Within DFT (LDA), the (10-11) surface of Nb-Ir compound Nb7Ir6 (#166) (t_film = 4.5 Å) (remark: doubtful: it includes the strain energy of another functional's geometry) is found to have an E_surf of 3.28 J/m².